Simulation summary

[DFT-HSE06] Cu-Al-In compound Cu₉Al₂In (#71) (remark: doubtful: it includes the strain energy of another functional's geometry): energy relative to the composition-weighted average of Cu₃Al and Cu₃In in their Fm3̄m forms = 2.624 meV atom⁻¹